Calculated properties

formula & space group & case & functional & remark & result \\
\hline
orthorhombic Ti$_{2}$W$_{5}$ & No. 69 & under uniaxial strain of +0.75% in the [001] direction & EAM (force field) & - & energy relative to the unstrained cell 0.871 meV/atom; uniaxial stress, positive in tension 2.282 GPa \\
tetragonal FePtNi$_{6}$ & No. 123 & under uniaxial strain of +1% in the [110] direction & MACE-MPA-0 (machine-learned potential) & - & energy relative to the unstrained cell 0.916 meV/atom; uniaxial stress, positive in tension 2.461 GPa \\
rhombohedral ordered Cd$_{0.5}$Zn$_{0.5}$Te & No. 160 & (0001) plane strained biaxially by -3.6%, remaining dimensions unchanged & bond-order (force field) & - & energy relative to the unstrained cell 23.85 meV/atom; mean in-plane stress, positive in tension -3.940 GPa \\
trigonal ordered GaSe$_{0.25}$S$_{0.75}$ & No. 156 & under biaxial strain of -2.4% in the (0001) plane & PET-MAD-S 1.6+D3(BJ) (machine-learned potential) & - & energy relative to the unstrained cell 12.17 meV/atom; mean in-plane stress, positive in tension -3.850 GPa \\
rhombohedral PbSnSSe & No. 160 & under biaxial strain of +1% in the (0001) plane & GGA-PBEsol & - & energy relative to the unstrained cell 1.140 meV/atom; mean in-plane stress, positive in tension 0.778 GPa \\
rhombohedral Lu$_{4}$ScGaAl$_{2}$O$_{12}$ & No. 146 & under uniaxial strain of -1.2% in the [1$\bar{1}$00] direction & SevenNet-0 (machine-learned potential) & - & energy relative to the unstrained cell 1.137 meV/atom; uniaxial stress, positive in tension -2.593 GPa \\
SbVTe$_{4}$ & - & ultrathin sheet, uniaxial strain of -1.5% in the sheet plane, transverse to the shortest primitive vector & GGA-PBE & doubtful & energy relative to the unstrained cell 1.507 meV/atom \\
tetragonal MgZn$_{2}$Te$_{3}$ & No. 115 & [100], [001] shear strain component = +6.75% & PET-MAD-S 1.6 (machine-learned potential) & - & energy relative to the unstrained cell 10.88 meV/atom; shear stress 1.700 GPa \\
orthorhombic PtCoGeSi & No. 26 & under uniaxial strain of -1.5% in the [100] direction & SevenNet-l3i5 (machine-learned potential) & - & energy relative to the unstrained cell 0.571 meV/atom; uniaxial stress, positive in tension -0.831 GPa \\
rhombohedral ordered In$_{0.5}$Al$_{0.5}$Sb & No. 160 & [11$\bar{2}$0], [0001] shear strain component = +4.5% & GGA-PBE & - & energy relative to the unstrained cell 4.405 meV/atom; shear stress 0.942 GPa \\
orthorhombic PdRuFe$_{4}$ & No. 67 & under biaxial strain of +2.4% in the (001) plane & GGA-PBE & doubtful & energy relative to the unstrained cell 14.29 meV/atom \\
monoclinic ordered Ge$_{0.25}$Si$_{0.75}$O$_{2}$ & No. 5 & under biaxial strain of +0.5% in the (001) plane & rigid-ion Morse (force field) & - & energy relative to the unstrained cell 0.087 meV/atom; mean in-plane stress, positive in tension 0.173 GPa \\
trigonal La$_{2}$Y$_{2}$Lu$_{2}$O$_{9}$ & No. 156 & under uniaxial strain of -1.2% in the [0001] direction & GGA-PBE & - & energy relative to the unstrained cell 0.720 meV/atom; uniaxial stress, positive in tension -1.324 GPa \\
orthorhombic ZrSiO$_{4}$ & No. 44 & [100], [001] shear strain component = +1.2% & rigid-ion Morse (force field) & - & energy relative to the unstrained cell 0.166 meV/atom; shear stress 0.178 GPa \\
orthorhombic ordered NbAs$_{0.5}$P$_{0.5}$ & No. 44 & [010], [100] shear strain component = +4.5% & PET-OMat-S (machine-learned potential) & - & energy relative to the unstrained cell 17.66 meV/atom; shear stress 7.286 GPa \\
tetragonal YFe$_{2}$B$_{2}$ & No. 139 & under biaxial strain of -3% in the (100) plane & MACE-MPA-0 (machine-learned potential) & - & energy relative to the unstrained cell 22.14 meV/atom; mean in-plane stress, positive in tension -9.360 GPa \\
Ti2NbTaSi4 & Pmmm & +1.6% biaxial strain in the (010) plane, other dimensions held & PET-OMAD-S (machine-learned potential) & - & energy relative to the unstrained cell 10.01 meV/atom; mean in-plane stress, positive in tension 6.425 GPa \\
orthorhombic PtNiAgCu$_{5}$ & No. 25 & +1.5% [001] uniaxial strain, lateral dimensions fixed & EAM (force field) & - & energy relative to the unstrained cell 1.227 meV/atom; uniaxial stress, positive in tension 2.052 GPa \\
rhombohedral MgLa$_{2}$WO$_{6}$ & No. 148 & under biaxial strain of +2.4% in the (11$\bar{2}$0) plane & PET-OMat-S (machine-learned potential) & - & energy relative to the unstrained cell 0.497 meV/atom; mean in-plane stress, positive in tension 2.235 GPa \\
hexagonal ordered W$_{0.75}$Mo$_{0.25}$S$_{2}$ & No. 187 & under biaxial strain of -2.25% in the (0001) plane & PBE+D3(BJ) & - & energy relative to the unstrained cell 17.12 meV/atom; mean in-plane stress, positive in tension -7.282 GPa \\
orthorhombic TaMo$_{5}$ & No. 65 & under biaxial strain of -1% in the (001) plane & EAM (force field) & - & energy relative to the unstrained cell 4.441 meV/atom; mean in-plane stress, positive in tension -4.479 GPa \\
ZrTa3Nb4N8 & P3m1 & +1.5% biaxial strain in the (0001) plane, other dimensions held & PET-OMAD-S (machine-learned potential) & - & energy relative to the unstrained cell 9.779 meV/atom; mean in-plane stress, positive in tension 9.562 GPa \\
orthorhombic SrPbTi$_{2}$O$_{6}$ & No. 25 & [001], [100] shear strain component = +3% & MACE-MPA-0 (machine-learned potential) & - & energy relative to the unstrained cell 2.200 meV/atom; shear stress 1.881 GPa \\
BaPI & Cc & +2.4% biaxial strain in the (010) plane & GGA-PBE & - & energy relative to the unstrained cell 5.384 meV/atom; mean in-plane stress, positive in tension 0.964 GPa \\